DFT results

crystal	space group	case	method	result
Al2AsSb	P3m1	-	r²SCAN+D4	conduction-band effective mass 0.14 m_0
lithium fluoride	F-43m	external pressure of 6 GPa	LAK	enthalpy relative to the rock-salt phase 122.5 meV/atom
EuNaZn2	P4/mmm	external pressure of 1 GPa	DFT-PBE	V/N 24 A^3/atom
Ag3Al2Cu3	R-3m	-	DFT-r2SCAN	E_form 0.0 eV atom⁻¹